Simulation summary

Calculations on the reaction SiI3* → SiI2* + I* on Si-terminated IrSi(011) (axes b < a < c) with r2SCAN+rVV10//rev-vdW-DF2 (remark: not checked against measurements) yield a reaction energy E_rxn, non-interacting separate adsorbates of -0.89 eV.

With r2SCAN with HSE06 band edges, we obtain for substitutional tin on the arsenic site in cubic BAs (remark: this method missed its lab check) a highest stable defect charge state of 0.00 e and a lowest value of q among the stable charge states of -1 e.

With RPBE, we obtain for the N interstitial in the (211) twin boundary of MoSi2 with the C11b structure (0.85 nm² per solute atom) (remark: not checked against measurements) a Δ(2γ_int) per solute atom in the Rice-Wang model, solute at its most stable site on either fracture surface (negative = embrittling) of -1.73 eV.

With PBE0-D3(BJ) on r2SCAN+rVV10 geometries, we obtain for the reaction Si-O + HCl → Si-Cl + H-O of one molecule with one Si-O bond in SiO2 in non-crystalline form (one representative site, d(Si–O) = 1.61 Å, ∠Si–O–Si = 158°, attacked Si bound to 4 O, leaving O to 2 Si) (remark: barely checked against measurements; a learned potential made the glass; probably about 0.2 eV too low, to judge by coupled cluster on molecules) a barrier height ΔE‡ relative to the infinitely separated molecule and glass of 1.52 eV and an activation energy relative to the molecule's lowest-energy state next to the bond of 1.46 eV.

Calculations on the reaction ZrI3* + F* + SiI4(g) → ZrI4* + SiFI3(g) at a top Zr atom (originally bonded to 6 F) on β-phase ZrF4(100) (periodic surface cell, 1.54 nm² in area) with HSE06-D3(BJ)//r2SCAN+rVV10 (remark: not checked against measurements) yield a ΔE_rxn for the ligand-uptake step of 0.35 eV.

With r2SCAN+rVV10, we obtain for single Au atom on S-deficient freestanding monolayer 1T-SnS2, one S atom removed from the top surface (as adsorbed, incident from above) (remark: this method missed its lab check) a height relative to the layer mid-plane (negative below) of 1.61 Å.

With HSE06 ΔSCF, we obtain for an Al atom (bonded to 3 O at 1.73 to 1.79 Å; 1.9 Å from the defect's centre; 4.6 Å into the amorphous Al2O3 from the interface at the Ga face (0001) of Al0.25Ga0.75N) at an O vacancy (charge +1; spin moment 1 μB; 4.8 Å into the amorphous Al2O3 from the interface at the Ga face (0001) of Al0.25Ga0.75N) in a stack of (0001) Al0.25Ga0.75N capped with Al2O3 (remark: atoms' shifts narrowly missed their lab check; one small model of the interface; the glass has partly ordered; the mean of any spin-split line; atoms move off their sites; the frozen core made Al's shifts 12% off in test molecules) an Al 2p binding energy shift with respect to the same atom without the defect of 0.14 eV.

Calculations on the reaction Si(nPr)Cl3 → SiC3H7* + Cl* + Cl* + Cl* (Si(nPr)Cl3 = trichloro(propyl)silane) on clean (0001) surface of ruthenium (1.01 nm² surface unit cell, gas-phase pressure of 10 Pa) with transition-state theory on optB88-vdW//r2SCAN+rVV10 (remark: r2SCAN+rVV10 missed its lab check on sticking probabilities; with estimated vibrations) yield a base-10 logarithm of the unimolecular rate constant from the adsorbed state in s⁻¹ at 250 °C of 6.7.

Calculations on H_i in a melt-quenched a-InGaZnO4 model, dT/dt = -3 K/ps during the quench (N = 168 atoms, sample 5, EF − E_CBM = 0, with respect to ½H2) with HISS (remark: a learned potential made the glass; the activation energy is too high, to judge by measurements) yield a ΔEf(min) + ΔEm(long-range) for charge state +1 of 0.73 eV.

Calculations on the reaction SiCl(CH3)3* → Si(CH3)3* + Cl* on Co(0001) with optB88-vdW//rev-vdW-DF2 (remark: the same calculation in rev-vdW-DF2 missed its lab check) yield an activation energy from the adsorbed reactant of 0.70 eV and a transition-state energy referenced to the vapour-phase reactant of 0.04 eV.

Calculations on O adsorbed on clean NiAl(110), coverage 17.3 nm⁻² (periodic surface cell, 0.92 nm² in area) with r2SCAN+rVV10 (remark: a rebuilt layer, which a real surface needn't reach; r2SCAN+rVV10's magnetism here may be an artefact) yield a pre-modification mean Bader charge of surface Al that becomes bonded to 3 added O of 1.51 e, an avg. Bader partial charge, surface Al carrying 3 added O, after modification of 2.40 e, an initial mean bond distance to back-bonded Ni neighbours, intact bonds, for surface Al that takes up 3 added O of 2.533 Å and a ⟨d(Al–Ni)⟩ of the intact back bonds after modification for surface Al bonded to 3 of the added O atoms of 2.697 Å.

Calculations on oxygen vacancy near the a-HfO2/a-InGa3Zn2O8 interface (6.3 Å into the amorphous InGa3Zn2O8 from interface 1, total charge +2, reaction: H in the O vacancy + H on a nearby anion → the vacancy + H2) with HSE06 (remark: one path at one site in one model; the H2 is bound to the site; the end is hardly a minimum; not checked against measurements) yield a ΔE_rxn of 1.24 eV.